Calculated properties

| crystal | symmetry | method | result |
|---|---|---|---|
| CaMgVI6 | P312, #149 | rVV10 | magnetization M 0.33 μB/atom |
| Ag2SrI4 | C2/m, #12 | r²SCAN | formation energy per atom -1.13 eV/atom |